Within r2SCAN meta-GGA, Rb2WBr6 in Fm-3m, no. 225 is found to have a modulus of rigidity (G) of 4 GPa and an E-modulus of 11 GPa.
CuRh2O4 in I41/amd, no. 141 was studied in r2SCAN meta-GGA, where its modulus of rigidity (G) equals 48 GPa and its E-modulus equals 131 GPa.
BaBeSiO4 in Cm, no. 8 was studied in r2SCAN meta-GGA, where its modulus of rigidity (G) equals 34 GPa and its E-modulus equals 91 GPa.
Li4Fe3GaO8 in R-3m, no. 166 was studied in r2SCAN+U, where its modulus of rigidity (G) equals 80 GPa and its E-modulus equals 201 GPa.
Within r2SCAN meta-GGA, Bi2(SeO4)(TeO3)2 in C2/c, no. 15 is found to have a modulus of rigidity (G) of 22 GPa and an E-modulus of 54 GPa.
Within r2SCAN meta-GGA, Zr5Ga2C3 in R-3m is found to have a modulus of rigidity (G) of 105 GPa and an E-modulus of 253 GPa.
Ni2ZnGe in Fm-3m was studied in r2SCAN+rVV10, where its modulus of rigidity (G) equals 45 GPa and its E-modulus equals 126 GPa.
Sr3ZnNb2O9 in P-3m1 was studied in r2SCAN meta-GGA, where its modulus of rigidity (G) equals 67 GPa and its E-modulus equals 175 GPa.
Within r2SCAN meta-GGA, Ni4Sb in I4/m, no. 87 is found to have a modulus of rigidity (G) of 59 GPa and an E-modulus of 162 GPa.
Within r2SCAN meta-GGA, SnP2Se6 in R3 is found to have a modulus of rigidity (G) of 11 GPa and an E-modulus of 26 GPa.
Mo2TeSe3 in P3m1 was studied in r2SCAN+rVV10, where its modulus of rigidity (G) equals 34 GPa and its E-modulus equals 82 GPa.
Within r2SCAN+rVV10, In8SbAs7 in F-43m is found to have a modulus of rigidity (G) of 27.2 GPa and an E-modulus of 71 GPa.
Within r2SCAN meta-GGA, RbCuMnSe2 in I-4m2, no. 119 is found to have a modulus of rigidity (G) of 19 GPa and an E-modulus of 47 GPa.
Within r2SCAN meta-GGA, MgMn2 in P63/mmc, no. 194 is found to have a modulus of rigidity (G) of 50 GPa and an E-modulus of 114 GPa.
Within r2SCAN meta-GGA, ordered Ba0.5Sr0.5Y2O4 in Pmc21, no. 26 is found to have a modulus of rigidity (G) of 66 GPa and an E-modulus of 167 GPa.
Within r2SCAN meta-GGA, LiBa2ZnFeN3 in Cc is found to have a modulus of rigidity (G) of 27 GPa and an E-modulus of 71 GPa.
Within r2SCAN meta-GGA, Ca2BeN2 in I4/mmm, no. 139 is found to have a modulus of rigidity (G) of 44 GPa and an E-modulus of 113 GPa.
Zr2TiN3 in Immm, no. 71 was studied in r2SCAN meta-GGA, where its modulus of rigidity (G) equals 161.1 GPa and its E-modulus equals 402 GPa.
MgGa2 in P63/mmc, no. 194 was studied in r2SCAN meta-GGA, where its modulus of rigidity (G) equals 16 GPa and its E-modulus equals 45 GPa.
Mn13Fe3 in Amm2, no. 38 was studied in r2SCAN meta-GGA, where its modulus of rigidity (G) equals 55 GPa and its E-modulus equals 137 GPa.
Within r2SCAN+rVV10, C4N4S3 in Pbcn, no. 60 is found to have a modulus of rigidity (G) of 8 GPa and an E-modulus of 21 GPa.
Within r2SCAN meta-GGA, Sc3Ni3Al in Cmcm, no. 63 is found to have a modulus of rigidity (G) of 40 GPa and an E-modulus of 107 GPa.
La3Co2Ga3 in Cmcm was studied in r2SCAN meta-GGA, where its modulus of rigidity (G) equals 27 GPa and its E-modulus equals 69 GPa.
Within r2SCAN meta-GGA, Y2GeAs in Cmcm, no. 63 is found to have a modulus of rigidity (G) of 52 GPa and an E-modulus of 128 GPa.
Within r2SCAN meta-GGA, ScCrGe2 in Pbam, no. 55 is found to have a modulus of rigidity (G) of 76 GPa and an E-modulus of 181 GPa.
Within r2SCAN meta-GGA, LiCaPaF8 in I-4, no. 82 is found to have a modulus of rigidity (G) of 13 GPa and an E-modulus of 35 GPa.
Within r2SCAN+U, SrMn2F6 in P-31m, no. 162 is found to have a modulus of rigidity (G) of 23 GPa and an E-modulus of 62 GPa.
Within r2SCAN meta-GGA, rock-salt ZnO in Fm-3m is found to have a modulus of rigidity (G) of 75 GPa and an E-modulus of 198 GPa. Experimentally, ZnO (P63mc) has a Young's modulus of 123 GPa (298 K, isotropic average from single-crystal elastic constants). Experimentally, ZnO (zincite, P63mc) has a shear modulus of 44.2 GPa (polycrystal, 298 K, 99% dense, ultrasonic interferometry).
CaZn2N2 in P-3m1, no. 164 was studied in r2SCAN meta-GGA, where its modulus of rigidity (G) equals 90 GPa and its E-modulus equals 221 GPa.
Mn12Ge5 in I4/m was studied in r2SCAN meta-GGA, where its modulus of rigidity (G) equals 44 GPa and its E-modulus equals 110 GPa.
Within r2SCAN meta-GGA, As2S5 in P-1 is found to have a modulus of rigidity (G) of 5 GPa and an E-modulus of 14 GPa.
Within r2SCAN+rVV10, YI3 in R-3, no. 148 is found to have a modulus of rigidity (G) of 7 GPa and an E-modulus of 19 GPa.